Computed values

Within LAK on r²SCAN geometries, an In atom (neighbours O at 2.06, 2.07, 2.17 and 2.21 Å; nearest metal In at 2.93 Å; 1.86 Å from the defect) with the most spin in its sphere at an O vacancy (charge +1; the missing O was bonded to 2 In and 1 Zn; nearest metals In at 1.9 Å, In at 1.9 Å, Zn at 2.9 Å, Zn at 3.4 Å and Ga at 3.6 Å) in InGaZnO₄ in the amorphous phase (remark: not checked against measurements; a learned potential made the glass; the isotropic part lacks core polarization; this form is never the stable one in HSE06) is found to have a ¹¹⁵In hyperfine tensor average (Axx + Ayy + Azz)/3 of 2216 MHz, a smallest-magnitude principal value of the ¹¹⁵In hyperfine tensor of 2125 MHz, a principal hyperfine parameter Aii of ¹¹⁵In (second largest in magnitude) of 2129 MHz and a largest-magnitude eigenvalue of the In-115 hyperfine matrix of 2395 MHz.